| Compound | Symmetry | Case | Method | Computed electronic band gap [eV] |
|---|---|---|---|---|
| NbGaO2 | R-3m, No. 166 | - | SG4 | 0.00 |
| C18H4Cl4As4S4 | P-1, No. 2 | at 0.5 GPa | HSE06+D3(BJ) | 1.56 |